Relaxed structures from a DFT study of an As vacancy near the interface of HfO2 on In-terminated InAs(001)

They can include metastable forms and reference structures, such as a clean host or a free molecule. Learned potentials proposed many of the starting structures, and made any amorphous part.

A periodic cell (As39H2Hf42In48O95, net moment 1 μB), relaxed in HSE06:
226
Lattice="12.2171 0 0 0 12.2171 0 -0.5656 0.4822 28.2393" pbc="T T T"
O 0.935 0.727 0.046
In 5.913 3.276 0.239
In 12.1 2.734 0.281
In 8.625 6.885 0.409
In 9.315 11.872 0.463
In 2.88 0.082 0.776
In 2.766 6.518 0.78
As 10.671 7.946 1.637
As 7.406 4.887 1.735
As 1.243 4.607 1.761
As 7.38 10.759 1.811
As 10.41 1.586 1.866
As 4.582 1.665 1.948
As 4.554 8.009 1.885
As 1.321 10.666 2.062
In 11.92 6.209 3.233
In 2.914 3.198 3.311
In 8.891 3.268 3.288
In 9.04 9.253 3.292
In 12.018 0.101 3.412
In 5.937 6.321 3.399
In 5.991 0.09 3.451
In 2.917 9.242 3.534
As 1.387 1.642 4.871
As 7.488 1.686 4.905
As 10.477 4.7 4.853
As 4.377 4.761 4.865
As 1.287 7.656 4.866
As 7.534 7.785 4.919
As 10.479 10.792 4.918
As 4.452 10.812 4.994
In 8.989 0.124 6.435
In 5.903 3.208 6.373
In 12.05 3.172 6.362
In 2.826 6.211 6.431
In 12.035 9.239 6.412
In 9.038 6.24 6.454
In 5.991 9.286 6.476
In 2.861 12.311 6.461
As 10.558 1.628 7.921
As 4.378 1.681 7.92
As 7.434 4.729 7.906
As 4.391 7.74 7.927
As 1.301 4.708 7.96
As 10.614 7.701 8.039
As 1.398 10.679 7.997
As 7.523 10.795 8.019
In 2.871 3.219 9.446
In 9.003 3.201 9.359
In -0.136 12.274 9.419
In 5.897 12.35 9.412
In 5.892 6.218 9.453
In 9.022 9.179 9.532
In 2.922 9.145 9.635
In -0.038 6.243 9.698
As 7.431 1.721 10.838
As 1.265 1.695 10.913
As 10.379 4.771 10.978
As 4.233 4.877 10.996
As 7.364 7.763 11.048
As 10.676 10.661 11.015
As 4.44 10.814 10.999
In 2.416 6.716 11.993
In 8.931 12.249 12.2
In 5.939 3.353 12.325
In 2.831 12.387 12.34
In 11.908 3.214 12.419
In 8.877 6.257 12.585
In 5.911 9.322 12.654
In -0.235 9.593 13.116
As 4.465 1.703 13.674
As 10.193 1.693 13.736
As 1.249 4.781 13.845
As 4.094 7.939 14.027
As 7.692 10.803 13.95
As 7.289 4.726 14.145
As 10.517 7.631 14.2
As 1.56 11.168 14.291
In 2.991 3.258 15.128
In 5.969 12.379 15.122
In 11.787 0.475 15.335
In 5.451 6.139 15.402
In 8.504 2.757 15.496
In 11.563 5.502 15.49
In 9.372 9.469 15.723
In 3.259 9.68 15.923
O 11.083 10.78 15.978
O 10.079 4.149 16.104
O 3.854 4.92 16.055
O 5.136 10.829 16.218
O 6.671 1.708 16.433
O 2.622 1.822 16.522
O -0.185 2.001 16.804
H 8.189 9.311 16.957
O 9.39 1.741 17.185
O 1.576 9.278 17.289
O 5.6 6.35 17.59
O 8.435 6.558 17.632
O 10.895 8.38 17.57
O 11.782 5.382 17.672
Hf -0.26 10.131 17.714
Hf 10.687 3.254 17.826
O 4.133 9.057 17.797
Hf 1.448 1.744 18.011
Hf 3.863 5.304 18.058
Hf 5.672 10.382 18.174
Hf 5.84 1.84 18.272
O 4.687 3.378 18.305
O 0.784 11.969 18.274
Hf 10.236 6.74 18.483
O 7.528 11.41 18.516
O 4.91 12.31 18.484
O 2.27 3.934 18.555
O 10.112 10.921 18.568
O 2.291 6.555 18.681
Hf 9.07 0.519 18.794
Hf 7.066 6.818 18.947
O 6.904 8.896 18.979
O 9.736 4.616 19.139
Hf 2.577 8.694 19.07
O 0.095 3.114 19.192
O 7.55 2.053 19.265
Hf 0.766 5.182 19.434
O 2.606 1.318 19.647
O 10.019 2.146 19.639
O 0.461 9.634 19.651
Hf 8.64 9.975 19.702
O 2.898 10.611 19.739
O 9.012 7.795 19.845
O 4.348 5.143 20.037
O 11.749 6.877 19.955
O 7.228 5.106 20.058
Hf 3.475 3.243 20.224
O 4.327 7.939 20.182
O 5.333 10.477 20.232
Hf 8.458 3.531 20.318
O 5.047 1.911 20.417
Hf 1.215 11.52 20.373
Hf 4.233 12.149 20.448
O 11.729 12.545 20.573
O 9.014 11.856 20.714
O 2.133 4.924 20.982
Hf 11.528 2.394 21.099
O 1.827 7.876 21.086
Hf -0.07 8.438 21.248
O 10.216 9.547 21.215
O -0.296 4.554 21.39
Hf 3.452 6.532 21.407
O 6.872 7.328 21.483
Hf 5.609 8.925 21.493
O 7.669 9.785 21.679
O 1.216 2.539 21.829
O 2.632 12.198 21.8
O 5.797 12.364 21.901
O 6.962 3.314 22.013
O 9.718 3.257 21.98
O 8.873 5.868 22.031
Hf 8.866 7.971 21.997
Hf 10.568 11.524 22.074
O 0.386 10.46 22.15
O 3.724 2.919 22.265
Hf 6.893 5.332 22.327
O 4.987 5.631 22.506
Hf 5.506 1.977 22.592
O 10.854 7.465 22.637
O 11.164 1.182 22.697
Hf 10.55 5.106 22.807
O 4.217 8.076 22.772
Hf 1.407 4.482 22.875
Hf 2.317 1.469 23.216
O 5.582 10.115 23.23
Hf 7.141 11.423 23.167
O 2.717 5.905 23.299
O 9.026 12.261 23.396
O 0.071 5.639 23.83
Hf 9.834 1.948 23.988
O 8.604 8.075 23.962
O 10.839 10.634 24.043
O 4.082 1.064 24.08
O 6.697 1.076 24.084
O 11.076 3.523 24.128
O 1.01 0.43 24.341
O 1.874 3.176 24.312
O 6.859 5.355 24.334
Hf 4.512 6.165 24.417
Hf 0.717 10.601 24.371
Hf 4.259 9.264 24.556
O 9.822 5.752 24.673
O 0.38 8.597 24.706
O 2.741 10.594 24.703
Hf 10.59 7.836 24.791
O 8.38 3.024 24.893
O 7.753 10.546 24.965
O 5.755 7.829 25.055
O 3.183 7.662 25.263
O 4.121 4.559 25.4
O 10.639 0.944 25.523
Hf 11.57 4.815 25.72
Hf 7.479 8.582 25.716
Hf 9.611 11.203 25.662
Hf 8.254 4.875 25.884
Hf 7.009 1.821 25.958
O 9.694 9.133 26.031
Hf 3.905 12.257 25.993
Hf 1.342 7.375 26.111
O 5.03 10.434 26.063
O 1.363 5.343 26.191
O 11.527 6.828 26.239
Hf 0.355 1.006 26.292
Hf 2.543 3.68 26.281
O 0.234 11.116 26.323
O 2.429 1.457 26.454
O 0.253 3.126 26.584
O 8.084 6.759 26.618
O 8.229 0.491 26.667
O 5.287 1.243 26.675
O 6.902 3.636 26.972
O 10.017 4.356 26.955
H 2.89 6.71 27.422
O 6.927 8.9 27.659
O 10.1 11.164 27.675
O 1.006 8.44 27.765
O 3.51 11.503 27.862
O 3.409 4.045 27.97
In -0.382 10.025 28.191
In 5.187 10.11 28.218

A periodic cell (As39H2Hf42In48O95, charge -1), relaxed in HSE06:
226
Lattice="12.2171 0 0 0 12.2171 0 -0.5656 0.4822 28.2393" pbc="T T T"
O 0.914 0.741 0.046
In 5.909 3.284 0.244
In 12.065 2.761 0.264
In 8.617 6.89 0.416
In 9.302 11.89 0.461
In 2.864 0.093 0.772
In 2.735 6.544 0.795
As 10.652 7.964 1.643
As 7.394 4.901 1.732
As 1.211 4.63 1.753
As 7.351 10.789 1.793
As 10.383 1.616 1.852
As 4.565 1.675 1.938
As 4.525 8.035 1.888
As 1.303 10.69 2.07
In 11.9 6.231 3.248
In 2.894 3.22 3.285
In 8.867 3.284 3.299
In 8.998 9.28 3.274
In 11.996 0.144 3.397
In 5.908 6.336 3.382
In 5.97 0.11 3.457
In 2.897 9.272 3.553
As 1.356 1.698 4.847
As 4.389 4.742 4.837
As 7.455 1.714 4.915
As 10.441 4.721 4.856
As 1.271 7.672 4.866
As 7.48 7.818 4.89
As 10.4 10.871 4.863
As 4.431 10.853 5.005
In 11.96 9.317 6.31
In 2.85 0.185 6.443
In 5.888 3.219 6.424
In 12.02 3.199 6.38
In 2.849 6.19 6.387
In 8.945 6.25 6.425
In 8.947 0.17 6.469
In 5.961 9.31 6.49
As 10.529 1.668 7.948
As 1.304 4.733 7.93
As 4.361 7.746 7.892
As 10.501 7.791 7.89
As 1.309 10.787 7.851
As 4.34 1.73 7.984
As 7.384 4.769 7.958
As 7.486 10.821 8.038
In 9.053 3.318 9.408
In 0.217 6.708 9.379
In 2.445 8.883 9.366
In 12.02 12.251 9.432
In 2.827 3.292 9.526
In 5.813 6.267 9.509
In 9.061 9.255 9.542
In 5.797 12.293 9.46
As 7.45 1.713 10.814
As 10.622 5 10.834
As 4.198 10.588 10.844
As 1.268 1.656 10.919
As 7.412 7.759 11.027
As 4.12 5.003 11.117
As 10.811 10.545 11.079
In 9.043 12.23 12.15
In 11.925 3.271 12.327
In 5.91 3.366 12.282
In 2.818 12.271 12.332
In 8.988 6.255 12.541
In 5.875 9.327 12.521
In 2.413 6.744 12.751
In 0.329 8.992 12.892
As 4.464 1.659 13.606
As 10.252 1.71 13.697
As 7.665 10.823 13.834
As 1.21 4.642 14.017
As 7.358 4.676 14.078
As 10.546 7.649 14.2
As 4.317 7.972 14.22
As 1.541 11.049 14.27
In 5.989 12.385 15.084
In 3.07 3.178 15.171
In 11.836 0.433 15.282
In 8.532 2.712 15.468
In 11.472 5.528 15.508
In 5.611 6.07 15.461
In 9.347 9.551 15.575
In 3.269 9.763 15.942
O 3.943 4.877 16.047
O 11.043 10.822 16.03
O 10.049 4.121 16.136
O 5.194 10.854 16.231
O 6.678 1.7 16.425
O 2.699 1.756 16.577
O -0.161 1.984 16.793
H 8.264 9.347 16.904
O 9.407 1.702 17.184
O 1.577 9.281 17.309
O 5.629 6.325 17.631
O 10.935 8.352 17.619
O 11.772 5.365 17.69
O 8.44 6.544 17.662
Hf -0.28 10.11 17.713
Hf 10.7 3.221 17.825
O 4.136 9.09 17.811
Hf 1.456 1.709 18.011
Hf 3.875 5.292 18.048
Hf 5.696 10.382 18.174
Hf 5.849 1.822 18.262
O 4.704 3.367 18.316
O 0.796 11.958 18.303
O 2.283 3.928 18.543
Hf 10.245 6.727 18.503
O 7.543 11.406 18.532
O 4.916 12.3 18.499
O 10.126 10.906 18.617
O 2.302 6.547 18.676
Hf 9.087 0.5 18.797
Hf 7.08 6.815 18.985
O 6.924 8.893 18.982
Hf 2.577 8.696 19.065
O 0.109 3.096 19.201
O 9.741 4.587 19.152
O 7.557 2.038 19.26
Hf 0.775 5.167 19.423
O 10.029 2.125 19.644
O 2.611 1.317 19.664
O 0.462 9.629 19.668
Hf 8.648 9.968 19.72
O 2.903 10.6 19.766
O 9.022 7.787 19.869
O 4.353 5.138 20.032
O 11.759 6.855 19.98
O 7.238 5.091 20.085
Hf 3.486 3.233 20.217
O 4.339 7.931 20.185
O 5.346 10.471 20.241
Hf 8.464 3.511 20.318
O 5.055 1.902 20.426
Hf 1.215 11.508 20.382
Hf 4.237 12.138 20.456
O 11.729 12.534 20.593
O 9.006 11.851 20.741
O 2.139 4.911 20.977
Hf 11.531 2.387 21.104
O 1.835 7.869 21.09
O 10.218 9.541 21.239
Hf -0.062 8.428 21.253
O -0.293 4.541 21.399
Hf 3.456 6.524 21.398
O 6.876 7.321 21.478
Hf 5.61 8.919 21.498
O 7.669 9.775 21.698
O 1.211 2.529 21.842
O 2.635 12.192 21.812
O 5.797 12.357 21.911
O 6.963 3.303 22.028
O 9.717 3.252 21.984
Hf 8.871 7.968 22.013
O 8.875 5.87 22.053
Hf 10.568 11.519 22.086
O 0.388 10.453 22.169
O 3.722 2.916 22.265
Hf 6.899 5.321 22.326
O 4.993 5.629 22.505
Hf 5.503 1.973 22.593
O 11.158 1.181 22.708
O 10.857 7.463 22.654
Hf 10.556 5.103 22.811
O 4.219 8.07 22.777
Hf 1.413 4.473 22.87
Hf 2.317 1.463 23.22
O 5.579 10.113 23.236
Hf 7.143 11.417 23.167
O 2.721 5.9 23.293
O 9.027 12.255 23.422
O 0.079 5.631 23.831
Hf 9.828 1.948 23.992
O 8.603 8.074 23.977
O 4.082 1.065 24.088
O 6.698 1.076 24.085
O 11.069 3.524 24.136
O 10.836 10.629 24.057
O 1.01 0.43 24.348
O 1.877 3.176 24.314
O 6.863 5.356 24.339
Hf 4.509 6.166 24.412
Hf 0.714 10.602 24.378
Hf 4.256 9.264 24.559
O 9.827 5.754 24.681
O 0.379 8.599 24.716
O 2.738 10.592 24.709
Hf 10.587 7.841 24.803
O 8.377 3.029 24.898
O 7.745 10.544 24.972
O 5.751 7.828 25.061
O 3.179 7.661 25.265
O 4.12 4.559 25.395
O 10.635 0.951 25.53
Hf 11.576 4.82 25.717
Hf 7.474 8.585 25.725
Hf 9.603 11.209 25.664
Hf 8.251 4.88 25.884
Hf 6.999 1.826 25.957
O 9.689 9.138 26.043
Hf 3.897 12.257 25.998
Hf 1.34 7.383 26.121
O 5.022 10.434 26.068
O 1.367 5.351 26.19
O 11.528 6.83 26.246
Hf 0.349 1.013 26.298
Hf 2.541 3.685 26.282
O 0.228 11.122 26.332
O 2.425 1.462 26.463
O 0.257 3.135 26.581
O 8.085 6.761 26.624
O 8.222 0.499 26.661
O 5.283 1.24 26.68
O 6.897 3.641 26.973
O 10.024 4.356 26.961
H 2.872 6.724 27.441
O 6.916 8.9 27.665
O 10.086 11.177 27.679
O 0.99 8.456 27.768
O 3.488 11.503 27.86
O 3.409 4.06 27.966
In -0.397 10.04 28.203
In 5.172 10.115 28.223

A periodic cell (As39H2Hf42In48O95, charge -3), relaxed in HSE06:
226
Lattice="12.2171 0 0 0 12.2171 0 -0.5656 0.4822 28.2393" pbc="T T T"
O 1.059 0.695 0.069
In 5.908 3.246 0.24
In 0.148 2.641 0.44
In 8.634 6.872 0.396
In 9.354 11.902 0.441
In 2.822 6.523 0.749
In 2.933 12.213 0.873
As 10.708 7.917 1.596
As 7.42 4.865 1.711
As 1.339 4.629 1.807
As 7.426 10.777 1.786
As 10.469 1.589 1.851
As 4.589 8.013 1.875
As 4.622 1.638 1.965
As 1.32 10.595 2.082
In 8.926 3.265 3.282
In 11.951 6.21 3.254
In 9.094 9.251 3.256
In 12.03 0.062 3.427
In 2.985 3.187 3.356
In 5.966 6.305 3.39
In 6.048 0.079 3.473
In 2.955 9.212 3.566
As 1.42 1.614 4.827
As 10.507 4.682 4.841
As 7.593 7.771 4.849
As 7.538 1.684 4.907
As 4.428 4.759 4.88
As 1.323 7.632 4.884
As 10.498 10.764 4.923
As 4.494 10.806 4.986
In -0.128 3.126 6.347
In 5.945 3.197 6.404
In 9.05 6.234 6.444
In 12.07 9.225 6.448
In 6.072 9.265 6.434
In 9.022 0.11 6.464
In 2.863 6.19 6.479
In 2.89 12.317 6.459
As 10.595 1.611 7.928
As 4.401 1.68 7.923
As 1.308 4.644 7.922
As 7.465 4.727 7.91
As 4.499 7.743 7.852
As 10.602 7.678 8.012
As 1.448 10.7 7.964
As 7.546 10.782 8.015
In 9.012 3.178 9.379
In 5.927 12.354 9.433
In 2.915 3.246 9.495
In 5.874 6.185 9.486
In -0.13 12.217 9.457
In 3.004 9.125 9.559
In 9.084 9.206 9.568
In -0.053 6.184 9.653
As 1.28 1.679 10.92
As 7.455 1.705 10.856
As 10.367 4.739 10.974
As 4.142 4.985 11.047
As 7.386 7.759 11.04
As 4.465 10.828 10.968
As 10.776 10.579 11.083
In 1.762 7.428 11.423
In 5.877 3.39 12.249
In 9.025 12.223 12.158
In 11.945 3.239 12.449
In 2.824 12.34 12.374
In 8.896 6.26 12.615
In 5.871 9.283 12.654
In 0.199 9.124 13.027
As 4.432 1.74 13.656
As 10.204 1.689 13.738
As 1.225 4.868 13.851
As 7.658 10.846 13.878
As 4.033 7.929 14.009
As 7.256 4.699 14.114
As 10.464 7.649 14.279
As 1.533 11.127 14.327
In 2.891 3.276 15.095
In 5.953 12.418 15.074
In 11.812 0.45 15.302
In 5.426 6.17 15.35
In 8.487 2.745 15.47
In 11.491 5.47 15.457
In 9.283 9.57 15.612
In 3.304 9.702 15.872
O 11.014 10.826 16.045
O 3.859 4.9 16.057
O 10.01 4.133 16.154
O 5.21 10.862 16.232
O 6.662 1.709 16.445
O 2.637 1.849 16.548
O -0.205 2.002 16.827
H 8.276 9.419 17.015
O 9.367 1.72 17.212
O 1.56 9.283 17.308
O 5.582 6.352 17.61
O 8.421 6.559 17.65
O 11.751 5.367 17.698
O 10.919 8.384 17.66
Hf -0.282 10.13 17.703
Hf 10.665 3.237 17.832
O 4.121 9.106 17.805
Hf 1.438 1.756 18.005
Hf 3.859 5.297 18.03
Hf 5.68 10.395 18.162
Hf 5.831 1.839 18.262
O 4.681 3.379 18.327
O 0.783 11.981 18.305
Hf 10.229 6.736 18.481
O 4.896 12.315 18.496
O 2.255 3.93 18.559
O 10.115 10.945 18.638
O 7.522 11.42 18.564
O 2.284 6.555 18.688
Hf 9.063 0.52 18.813
Hf 7.042 6.817 18.945
Hf 2.558 8.711 19.042
O 6.891 8.893 18.997
O 0.078 3.118 19.222
O 9.714 4.604 19.169
O 7.528 2.056 19.282
Hf 0.751 5.182 19.419
O 2.585 1.319 19.661
O 10.001 2.138 19.67
O 0.446 9.656 19.669
Hf 8.64 9.97 19.703
O 2.887 10.606 19.771
O 9.007 7.796 19.863
O 4.325 5.143 20.037
O 11.74 6.865 19.975
O 7.204 5.103 20.069
Hf 3.461 3.254 20.223
O 4.32 7.936 20.18
O 5.324 10.482 20.238
Hf 8.443 3.53 20.33
O 5.025 1.912 20.434
Hf 1.204 11.541 20.356
Hf 4.219 12.147 20.45
O 11.709 12.548 20.605
O 8.979 11.855 20.777
O 2.11 4.92 20.988
Hf 11.51 2.407 21.112
O 1.812 7.883 21.094
Hf -0.081 8.441 21.235
O 10.204 9.551 21.242
O -0.312 4.556 21.423
Hf 3.426 6.534 21.386
O 6.857 7.326 21.485
Hf 5.595 8.924 21.476
O 7.655 9.772 21.683
O 2.622 12.212 21.813
O 1.193 2.541 21.853
O 5.798 12.364 21.891
O 6.941 3.316 22.022
O 9.702 3.263 22.003
O 8.853 5.864 22.043
Hf 8.855 7.965 21.994
Hf 10.563 11.527 22.086
O 0.38 10.465 22.171
O 3.705 2.927 22.276
Hf 6.864 5.336 22.305
O 4.956 5.628 22.483
Hf 5.488 1.976 22.583
O 10.841 7.462 22.643
O 11.139 1.195 22.715
Hf 10.531 5.11 22.826
O 4.213 8.075 22.772
Hf 1.385 4.495 22.884
Hf 7.148 11.417 23.125
Hf 2.307 1.477 23.221
O 5.575 10.123 23.222
O 2.698 5.916 23.297
O 9.03 12.249 23.46
O 0.053 5.64 23.866
Hf 9.828 1.951 24.015
O 8.59 8.085 23.962
O 4.082 1.066 24.073
O 6.69 1.07 24.066
O 10.844 10.63 24.061
O 11.051 3.533 24.166
O 0.99 0.429 24.338
O 1.847 3.186 24.32
O 6.787 5.384 24.315
Hf 4.515 6.172 24.395
Hf 0.721 10.595 24.356
Hf 4.256 9.269 24.547
O 9.793 5.778 24.665
O 0.373 8.595 24.706
O 2.745 10.608 24.693
Hf 10.575 7.836 24.788
O 8.343 3.036 24.865
O 7.733 10.549 24.953
O 5.738 7.84 25.059
O 3.17 7.671 25.249
O 4.092 4.58 25.397
O 10.653 0.945 25.54
Hf 9.592 11.208 25.637
Hf 7.465 8.596 25.708
Hf 11.509 4.81 25.767
Hf 6.995 1.818 25.933
Hf 8.215 4.885 25.875
O 9.676 9.141 26.027
Hf 3.897 12.258 25.983
Hf 1.333 7.353 26.091
O 5.029 10.431 26.059
O 1.325 5.327 26.232
O 11.504 6.836 26.248
Hf 0.374 0.989 26.293
Hf 2.532 3.685 26.274
O 0.278 11.114 26.333
O 2.432 1.471 26.391
O 8.23 0.505 26.647
O 0.209 3.11 26.634
O 8.049 6.771 26.602
O 5.284 1.233 26.67
O 6.861 3.63 26.944
O 9.912 4.411 26.911
H 2.92 6.69 27.388
O 10.124 11.181 27.65
O 1.031 8.423 27.742
O 6.941 8.909 27.66
O 3.518 11.5 27.855
O 3.403 4.015 27.968
In -0.372 10.007 28.174
In 5.212 10.12 28.217

A periodic cell (As39H2Hf42In48O95, charge -4, net moment 1 μB), relaxed in HSE06:
226
Lattice="12.2171 0 0 0 12.2171 0 -0.5656 0.4822 28.2393" pbc="T T T"
O 1.054 0.709 0.062
In 5.901 3.26 0.261
In 0.144 2.657 0.443
In 8.62 6.885 0.409
In 9.334 11.924 0.446
In 2.792 6.56 0.765
In 2.915 12.221 0.896
As 10.673 7.951 1.618
As 7.399 4.893 1.718
As 10.445 1.623 1.837
As 1.308 4.663 1.804
As 7.39 10.815 1.776
As 4.559 8.043 1.885
As 4.596 1.661 1.976
As 1.285 10.623 2.098
In 8.912 3.298 3.293
In 11.935 6.254 3.274
In 9.023 9.28 3.273
In 11.997 0.111 3.439
In 2.958 3.231 3.357
In 5.948 6.336 3.405
In 6.018 0.099 3.491
In 2.914 9.234 3.587
As 1.375 1.693 4.821
As 10.473 4.738 4.847
As 7.503 1.724 4.904
As 4.413 4.788 4.883
As 1.299 7.656 4.913
As 7.517 7.823 4.89
As 10.434 10.817 4.896
As 4.451 10.835 4.994
In 2.846 0.164 6.432
In 5.923 3.23 6.429
In 12.076 3.223 6.377
In 11.99 9.28 6.429
In 8.976 0.153 6.472
In 2.877 6.217 6.512
In 9.023 6.3 6.459
In 5.937 9.26 6.517
As 4.382 1.692 7.931
As 10.536 1.708 7.901
As 7.428 4.788 7.924
As 1.375 10.783 7.882
As 1.284 4.743 7.976
As 10.621 7.686 8.02
As 4.297 7.851 8.013
As 7.481 10.81 7.995
In 9.042 3.304 9.415
In 12.026 12.28 9.365
In 2.861 3.249 9.463
In 5.836 6.287 9.462
In 9.063 9.234 9.484
In 5.842 12.303 9.473
In 0.309 6.582 9.803
In 2.368 8.983 9.751
As 7.465 1.711 10.788
As 1.28 1.65 10.9
As 10.537 4.908 10.89
As 4.29 10.681 10.873
As 4.23 4.898 11.034
As 7.419 7.761 11.025
As 10.735 10.631 10.982
In 9.003 12.229 12.11
In 11.898 3.209 12.348
In 5.978 3.352 12.259
In 2.862 12.32 12.35
In 2.236 6.557 12.357
In 0.513 9.124 12.547
In 5.854 9.303 12.541
In 8.982 6.263 12.578
As 4.506 1.697 13.625
As 10.219 1.658 13.714
As 7.671 10.801 13.822
As 1.178 4.573 14.034
As 7.332 4.696 14.104
As 10.65 7.682 14.106
As 4.159 7.917 14.094
As 1.575 11.103 14.286
In 6.008 12.37 15.058
In 3.038 3.153 15.169
In 11.868 0.429 15.257
In 8.521 2.725 15.447
In 5.52 6.113 15.39
In 11.438 5.539 15.456
In 9.373 9.511 15.499
In 3.282 9.738 15.877
O 11.046 10.828 16.04
O 3.91 4.865 16.062
O 10.029 4.129 16.151
O 5.231 10.839 16.227
O 6.67 1.679 16.442
O 2.743 1.757 16.633
O -0.164 1.997 16.813
H 8.354 9.372 16.901
O 9.393 1.71 17.198
O 1.561 9.278 17.315
O 5.601 6.34 17.634
O 11.76 5.367 17.701
O 8.435 6.541 17.659
O 10.938 8.36 17.655
Hf -0.287 10.119 17.697
Hf 10.692 3.223 17.815
O 4.115 9.105 17.803
Hf 1.452 1.716 18.014
Hf 3.87 5.291 18.034
Hf 5.831 1.817 18.247
Hf 5.684 10.381 18.156
O 4.702 3.374 18.333
O 0.789 11.964 18.321
Hf 10.242 6.726 18.491
O 7.531 11.406 18.546
O 4.898 12.295 18.501
O 2.269 3.923 18.552
O 10.121 10.927 18.634
O 2.293 6.549 18.688
Hf 9.07 0.509 18.791
Hf 7.062 6.815 18.959
Hf 2.558 8.706 19.042
O 6.913 8.891 18.968
O 0.092 3.108 19.222
O 9.727 4.585 19.164
O 7.533 2.037 19.264
Hf 0.76 5.169 19.412
O 2.587 1.314 19.683
O 10.011 2.121 19.658
O 0.449 9.643 19.675
Hf 8.643 9.968 19.703
O 2.89 10.596 19.781
O 9.015 7.792 19.867
O 4.332 5.137 20.037
O 11.747 6.853 19.985
O 7.219 5.091 20.072
Hf 3.472 3.242 20.217
O 4.323 7.933 20.183
O 5.333 10.468 20.24
Hf 8.449 3.512 20.313
O 5.03 1.898 20.434
Hf 1.204 11.521 20.375
Hf 4.223 12.133 20.454
O 11.717 12.541 20.613
O 8.985 11.852 20.76
O 2.115 4.908 20.981
Hf 11.51 2.403 21.108
O 1.815 7.875 21.098
Hf -0.078 8.433 21.242
O 10.203 9.549 21.245
O -0.312 4.549 21.42
Hf 3.428 6.526 21.383
O 6.859 7.323 21.468
Hf 5.592 8.918 21.487
O 7.653 9.772 21.688
O 2.625 12.197 21.823
O 1.186 2.531 21.859
O 5.794 12.353 21.898
O 6.939 3.306 22.019
O 9.696 3.264 21.989
Hf 8.855 7.969 22
O 8.851 5.872 22.051
Hf 10.556 11.526 22.085
O 0.376 10.457 22.176
O 3.704 2.923 22.27
Hf 6.868 5.326 22.299
O 4.961 5.628 22.477
Hf 5.485 1.969 22.582
O 10.839 7.464 22.648
O 11.123 1.197 22.711
Hf 10.53 5.11 22.823
O 4.211 8.068 22.778
Hf 1.385 4.489 22.877
Hf 7.139 11.413 23.143
Hf 2.304 1.472 23.225
O 5.567 10.117 23.231
O 2.7 5.91 23.288
O 9.019 12.249 23.446
O 0.051 5.632 23.858
Hf 9.812 1.951 24.012
O 8.583 8.094 23.965
O 4.081 1.065 24.071
O 6.687 1.071 24.069
O 10.831 10.632 24.06
O 11.035 3.533 24.162
O 0.978 0.43 24.332
O 1.846 3.186 24.314
O 6.785 5.389 24.309
Hf 4.516 6.174 24.389
Hf 0.706 10.597 24.369
Hf 4.245 9.268 24.556
O 9.791 5.783 24.661
O 0.364 8.595 24.707
O 2.732 10.606 24.698
Hf 10.566 7.84 24.793
O 8.331 3.045 24.858
O 7.725 10.554 24.965
O 5.731 7.841 25.065
O 3.161 7.668 25.248
O 4.089 4.581 25.384
O 10.643 0.951 25.533
Hf 9.587 11.215 25.649
Hf 7.457 8.599 25.721
Hf 11.504 4.813 25.762
Hf 6.984 1.83 25.936
Hf 8.209 4.891 25.877
O 9.669 9.145 26.032
Hf 3.885 12.261 25.992
Hf 1.325 7.359 26.101
O 5.011 10.432 26.066
O 1.321 5.332 26.225
O 11.499 6.836 26.247
Hf 0.366 1 26.293
Hf 2.528 3.691 26.269
O 0.251 11.122 26.332
O 2.421 1.48 26.372
O 8.224 0.519 26.639
O 0.201 3.116 26.626
O 8.046 6.777 26.605
O 5.276 1.233 26.669
O 6.855 3.64 26.945
O 9.905 4.415 26.902
H 2.891 6.706 27.402
O 1.01 8.444 27.737
O 6.927 8.917 27.661
O 10.102 11.196 27.655
O 3.49 11.516 27.854
O 3.404 4.022 27.955
In -0.401 10.016 28.199
In 5.19 10.127 28.232
